Calculated properties

1. Ba3 Ni1 O9 Ta2 [P3̄m1]: r2SCAN+U centroid of the Ba-projected phonon DOS 112 1/cm, centroid of the Ni-projected phonon DOS 202 1/cm, centroid of the Ta-projected phonon DOS 184 1/cm, centroid of the O-projected phonon DOS 408 1/cm